Calculations on the reaction Al* + 3 F* + 3 SiCl4(g) → Al vacancy + AlCl3(g) + 3 SiFCl3(g) at a top Al atom (originally bonded to 3 F and 3 O) on (0001) surface of fluorinated α-Al2O3, 10.2 F atoms/nm² (in a rebuilt form of the surface, 1.37 nm² cell) with HSE06-D3(BJ)//r2SCAN+rVV10 (remark: r2SCAN+rVV10 missed its lab check on which materials etch; the starting site has a lower form; the surface has many rebuilt forms, and lower ones may exist) yield an overall reaction energy, normalized per atom removed of 3.70 eV. Calculations on an N atom (in C7H12HfNO; bonded to 2 C and Hf, and to Zr of the surface) of the adsorbed product of the step O-Hf(C5H5)(NMe2)2* + H2O → O-Hf(C5H5)(NMe2)(OH)* + HNMe2 (earlier: HfCp(NMe2)3 binds at O-H and loses NMe2 as HNMe2) on ZrO2(-111) (monoclinic, hydroxylated, bridging OH at 4.5 nm⁻²) (coverage 0.75 per nm²) with r2SCAN ΔSCF on r2SCAN+rVV10 geometries (remark: not checked against measurements; the product may have lower forms) yield a BE(N 1s) − BE(N 1s of N bound to 2 C and one Hf in gas-phase HfCp(NMe2)3) of -0.09 eV, an initial-state shift ΔE_init(N 1s) relative to N bonded to 2 C and Hf in a free CpHf(NMe2)3 molecule of 0.98 eV and a final-state component of the N 1s CLS vs N bonded to 2 C and Hf in HfCp(NMe2)3(g) of -1.07 eV. Calculations on a self-supporting film (orientation (100), thickness 0.38 nm) of cubic Rh (Fm-3m, No. 225) (2 atomic layers, 300 K, current along [011]) with r2SCAN (remark: not checked against measurements; magnetic here, unlike the bulk, perhaps spuriously; functionals differ widely on its moments) yield a width-normalized ballistic conductance of 9.47 G₀/nm, a ballistic electrical conductance divided by cross-section area of 1.93 ×10¹⁵ S/m², a Sharvin conductance per unit area relative to the bulk value of 0.834, a bulk-normalized conductivity (CRTA, same τ as bulk) of 0.578 and a majority-spin ballistic conductance fraction G_maj/(G_maj + G_min) of 38 %. With r2SCAN+rVV10, we obtain for the reaction Hf-N + HF → Hf-F + H-N of one molecule with one Hf-N bond in Hf2Si2O5N2 (amorphous) (at one 2 Å bond picked as typical, with the attacked Hf bonded to 5 O and 1 N, and the leaving N to 2 Si and 1 Hf at angles of 100° and 139° to the bond) (remark: a learned potential made the glass; other bonds change too; the molecule splits at another bond first; the attacked bond doesn't fully break) a ZPE correction to the reaction energy (from the gas-phase molecule and pristine glass) of 0.13 eV. Calculations on the gas-phase dissociative ionization e⁻ + GeMe2Br → GeMe2 + Br⁺ + 2 e⁻ with B2GP-PLYP-D3(BJ)//ωB97X-D3(BJ) (remark: not checked against measurements; a structure keeps a stray imaginary mode) yield a thermodynamic energy threshold E_thr at 0 K of 14.27 eV. Calculations on a pair made of hydrogen in an interstitial position and a gallium dopant on a silicon site in low quartz (O2Si) (net spin 0 μB at charge 0 and 1 μB at charge -1) with HSE06 (remark: it has rearranged away from the named sites; one charge is never the lowest (negative U); from an extrapolated curve; such values missed their lab check) yield a ΔE_rel at q = -1, initial geometry q = 0 of 2.81 eV. Calculations on the gas-phase dissociation SnMe2 → SnMe + CH3 with B2GP-PLYP-D3(BJ)//ωB97X-D3(BJ) (remark: not checked against measurements) yield a dissociation energy at 0 K of 2.31 eV. With rev-vdW-DF2//r2SCAN+rVV10, we obtain for initially clean Ag(111) after adsorption of 13.9 Cl atoms per nm² (0.86 nm² cell) (remark: a rebuilt layer, which a real surface needn't reach; r2SCAN+rVV10 missed its lab check on level shifts) a φ of 6.00 eV and a work function change relative to the unmodified surface of 1.26 eV. With DD-r2SCAN, we obtain for oxygen on a lattice site in Ge (net spin 1 μB at charge -1 and 0 μB at charge -2) (remark: it has rearranged away from the named sites) a (2-/1-) double acceptor level above the valence band of 0.56 eV and a (2-/1-) double acceptor level below the conduction band of 0.15 eV. With PBE0-D3(BJ), we obtain for gaseous As(SiMe3)3 an As-Si bond length (central atom to ligand) of 2.355 Å, an intrinsic atomic orbital charge on the central As of -0.40 e and a Bader partial charge on the As centre of -1.49 e. Calculations on polar orthorhombic (Pca21) Hf0.5Zr0.5O2 with Ti on 12.5% of the cation sites ((111) film at 0% biaxial strain, one quasi-random Hf14Zr14Ti4O64 cell, single domain, axis 1 the long one and 3 along the polarization as counted from fluorite) with PBEsol (remark: not checked against measurements) yield an elastic stiffness C11 of 293 GPa, an elastic stiffness C22 of 364 GPa, an elastic stiffness C33 of 354 GPa, an elastic stiffness C23 of 109 GPa, an elastic stiffness C13 of 71 GPa and an elastic stiffness C12 of 106 GPa. Calculations on the reaction Mo(CO)6 → Mo(CO)5* + CO* at a full inhibitor layer of butanethiol (bound by BuSH → C4H9S* + ½ H2; 5.9 per nm²), less one molecule per cell, on bare (110) face of molybdenum (1.54 nm² cell) with r2SCAN+rVV10 (remark: not checked against measurements; the inhibitors move aside, over an unknown barrier) yield a reaction energy from the separated reactants to the adsorbed products of -1.66 eV. Calculations on gaseous Ti(NMe2)4(CO) with PBE0-D3(BJ) yield a shortest Ti–N bond distance between the central atom and a ligand of 1.886 Å, a maximum Ti-N distance between the central atom and its ligands of 1.918 Å, a Ti-C bond length (central atom to ligand) of 3.462 Å, an intrinsic atomic orbital charge on the central Ti of 1.32 e and a Bader partial charge on the Ti centre of 2.12 e. Calculations on Si randomly substituted for Mo in tetragonal Mo2N (I4_1/amd, No. 141) (12.0 per 100 lattice sites, or 18% of the Mo sites) with PBEsol (remark: the perfect host distorts too; even the perfect host changes shape in PBEsol, so it may not keep this structure; a cell changed shape, which a film might not allow) yield a typical spacing from one silicon atom to the closest other silicon atom of 2.83 Å, a typical separation of Si from its nearest N neighbour of 1.86 Å, a typical separation of Si from its nearest Mo neighbour of 2.54 Å, a typical spacing from one nitrogen atom to the closest other nitrogen atom of 2.70 Å, a typical separation of N from its nearest Mo neighbour of 2.08 Å and a typical spacing from one molybdenum atom to the closest other molybdenum atom of 2.70 Å. Calculations on gaseous B(SiH3)3 (name: tris(silyl)borane) with ωB97M-V//ωB97X-D3(BJ) (remark: not checked against measurements) yield a vertical ionization energy of 9.91 eV, an adiabatic ionization energy (AIE) including structural rearrangement of the cation of 8.63 eV, an electron affinity (vertical) of 1.53 eV, an adiabatic electron affinity of 1.94 eV and a first VDE of the corresponding monoanion of 2.27 eV. With HSE06, we obtain for Mo on Si's site in a stack of amorphous SiO2 between Mo(110) electrodes with 1.8 more O per nm² (2.4 Å from the electrode's outer plane at interface 1, at a site bonded to 4 O, 8.9×10¹³ per cm²) (remark: one site in one model; includes another atom's leaving its site; includes a wider rearrangement of the stack; a hybrid's energy for a metal is a doubtful reference; not checked against measurements) a formation energy at the electrode's Fermi level (against bcc Mo and Si) of 2.42 eV. With r2SCAN-D4/SMD//B3LYP-D4, we obtain for the Si(NHSiH3)(OSiH3)(OH)-OSiH3 + OH⁻ reaction in water (Si–O cleavage, silicon oxynitride cluster model) (3 further explicit waters, etchant at 1 mol/L, associative path) (remark: this method missed its lab check) a Gibbs free energy of the reactant complex relative to the separated reactants at 25 °C of -13.5 kJ mol⁻¹, a relative Gibbs energy of TS1 (Si-O bond forming and H transfer, 25 °C, separated reactants taken as zero) of 32.7 kJ mol⁻¹, a free energy of the adduct intermediate relative to the isolated reactants at 25 °C of -2.2 kJ mol⁻¹, a free energy of the second transition state (Si–O bond breaking) relative to the isolated reactants at 25 °C of 21.8 kJ mol⁻¹ and a Gibbs energy ΔG of the post-reactive complex relative to the reactants at infinite separation (25 °C) of -20.5 kJ mol⁻¹. Calculations on an adlayer of NH2 on Sc/Si-terminated ScSi(010) (axes c < a < b) (1.16 nm² cell) with r2SCAN+rVV10//rev-vdW-DF2 (remark: not checked against measurements; the surface itself rearranges; may be far too high, as forms that rebuild the surface were set aside) yield a mean reaction energy per adsorbate for forming the adlayer from NH3(g) and H2(g), at 12.0 nm⁻² of -0.77 eV, a mean reaction energy per adsorbate for forming the adlayer from NH3(g) and H2(g), at 12.9 nm⁻² of -0.69 eV and a mean reaction energy per adsorbate for forming the adlayer from NH3(g) and H2(g), at 13.8 nm⁻² of -0.60 eV. With ωB97M-V//ωB97X-D3(BJ), we obtain for the ionizing collision of an electron with a free TaCl5(AsH3) molecule producing TaCl4(AsH3) + Cl⁺ + 2e (remark: not checked against measurements) a thermodynamic energy threshold E_thr at 0 K of 16.54 eV. With rev-vdW-DF2, we obtain for dissociation of adsorbed C2H2 into adsorbed CHC and an adsorbed H atom on Si-terminated MnP-type RhSi(011) (axes b < a < c) (remark: not checked against measurements) a reaction energy relative to isolated adsorbed species, without coadsorbate interactions of 0.72 eV. Calculations on HCHO adsorbed on TiN(111), with a full layer of NH in the places of the next N (coverage 1.08 per nm², intact) with r2SCAN+rVV10 (remark: an idealized termination) yield an adsorbate charge state from Bader charge analysis (net charge, electron gain negative) of -0.07 e and a Φ(with adsorbate) − Φ(without adsorbate) of 0.16 eV. Calculations on gaseous GeClBr2⁻ (singlet, anion of: dibromochlorogermyl radical) with ωB97X-D3(BJ) yield an E_ZPE of 0.069 eV. Calculations on an O atom (bonded to 1 In, 1 Ga and 1 Zn; 2.93 Å from the defect) at an O vacancy holding one H (charge -1; as H on metal; the missing O was bonded to 1 In, 1 Ga and 1 Zn; nearest metals Zn at 1.8 Å, In at 1.8 Å, In at 2.8 Å, In at 2.9 Å and Ga at 3.1 Å) in amorphous oxide with a metal composition of In:Ga:Zn = 4:2:3 with r2SCAN (remark: not checked against measurements; a learned potential made the glass; metals trap two of the electrons, and in HSE06 such forms are almost never as stable as charge +1; without the cell's charged background, about 0.2 eV higher per unit of positive charge; with the core hole its sign may differ) yield an initial-state O 1s core-level binding energy shift relative to the O average in the defect-free film of 0.04 eV and an initial-state contribution to the O 1s binding energy shift, referenced to the same atom with no defect present of 0.17 eV. With r2SCAN ΔSCF, we obtain for Ga on Si's site next to interstitial Na in diamond cubic Si (Fd-3m) (charge 0, atom: Ga with 4 Si at 2.33 to 2.48 Å and 1 Na at 2.50 Å, part of the defect) (remark: such values missed their lab check, which had only other elements; one k-point can split like atoms by about 0.3 eV) a Ga 2p core-level binding energy shift relative to substitutional Ga on the Si site in charge state -1 of 0.57 eV, an initial-state Ga 2p binding-energy shift with respect to the Ga_Si defect with charge -1 of 0.55 eV and a final-state component of the Ga 2p CLS (vs. Ga_Si with q = -1) of 0.02 eV. Calculations on wurtzite-type Al0.67Sc0.33N with boron substituted on 8.33% of the cation sites ((0001) film at -3% biaxial strain, one quasi-random Al28Sc16B4N48 cell, lowest unconstrained path found for polarization reversal in 48 formula units) with HSE06 on r2SCAN+rVV10 geometries (remark: not checked against measurements) yield a ferroelectric switching barrier of 36.7 meV per formula unit. With ωB97M-V//ωB97X-D3(BJ), we obtain for gaseous BHFCl (name: chlorofluoroborane) (remark: not checked against measurements; the ion is at best metastable) an adiabatic electron affinity of -0.33 eV and a first VDE of the corresponding monoanion of 0.81 eV. Calculations on the gas-phase reaction [MoH5]2 → 2 MoH5 with a collision-limit estimate on CCSD(T)//PBE0-D3(BJ) (remark: not checked against measurements) yield a common logarithm of an upper bound on the high-pressure-limit rate constant in s⁻¹ at 200 °C of -19.2, a common logarithm of an upper bound on the high-pressure-limit rate constant in s⁻¹ at 300 °C of -12.5 and a common logarithm of an upper bound on the high-pressure-limit rate constant in s⁻¹ at 400 °C of -7.8. With r2SCAN+SOC + Boltzmann transport with a constant mean free path, we obtain for face-centered cubic Tl (r2SCAN structure) (remark: not checked against measurements; the lattice has imaginary phonons at 295 K in one or more functionals) a transverse orbital magnetoresistance Δρ/ρ at Bλ = 100 T nm (averaged over three axes) of 0.69 %, a transverse orbital magnetoresistance Δρ/ρ at Bλ = 1000 T nm (averaged over three axes) of 16 %, a longitudinal orbital magnetoresistance Δρ/ρ at Bℓ = 100 T nm, averaged over three axes of 0.23 % and a longitudinal orbital magnetoresistance Δρ/ρ at Bℓ = 1000 T nm, averaged over three axes of 5.5 %. With B2GP-PLYP-D3(BJ)//ωB97X-D3(BJ), we obtain for the gas-phase dissociative ionization e⁻ + B(OiPr) → B⁺ + OiPr + 2 e⁻ (remark: not checked against measurements) a thermodynamic energy threshold E_thr at 0 K of 14.78 eV. With LAK + Boltzmann transport with a constant mean free path, we obtain for tetragonal Hf2Ni (I4/mcm, No. 140) (r2SCAN structure) (remark: the same calculation in r2SCAN missed its lab check) an apparent charge-carrier density from the modulus of the mean Hall constant at 295 K of 0.820 ×10²² cm⁻³ and a carrier Hall mobility normalised to a mean free path of 1 nm at 295 K of 2.35 cm²/Vs. With r2SCAN, we obtain for boron in an interstitial position in zinc-blende Si0.5Ge0.5 (F-43m, No. 216) (an ordered alloy, net spin 1 μB at charge 0 and 0 μB at charge -1, in a metastable form at charge -1) (remark: one charge is never the lowest (negative U); a lower electronic state was found; such barriers missed their lab check, and real ones can be far lower) a ΔEb for electron capture, q = 0 (classical, from potential energy curves along the configuration coordinate) of 0.04 eV and a Marcus barrier for electron capture in charge state 0 of 0.03 eV. Calculations on monoclinic (P21/c) HfO2 with Sr on 3.12% of the cation sites and compensating vacancies on 1.56% of the O sites (clamped to the polar phase's (111) plane at +1% biaxial strain, in its own lowest orientation, one quasi-random Hf31SrO63 cell) with r2SCAN+rVV10 (remark: not checked against measurements) yield a mean static dielectric constant at fixed strain of 18.5, an ε⊥ at constant strain (long axis ≈55°, twofold axis ≈55° to the film normal, normal within the obtuse monoclinic angle) of 20.2, a mean optical dielectric constant of 4.69, an ε_min^S (static, smallest principal value) of 16.1, an intermediate principal static dielectric constant (strain-clamped) of 18.9 and a maximum principal static dielectric constant, strain-clamped of 20.4.